First-principles data

When Pb3S5SeSn3 (Cm, No. 8) (biaxially strained by -1.5% in the (001) plane) is calculated with PET-OMat-S (machine-learned potential), the strain energy is 2.689 meV per atom and the average in-plane stress (σxx + σyy)/2 (tensile > 0) is -1.143 GPa.
We ran GGA-PBEsol on GeSb2Se4 (R-3m, No. 166) (+2.25% shear deformation between [11-20] and [0001]) and found that its strain energy is 1.380 meV per atom and its shearing stress is 0.824 GPa.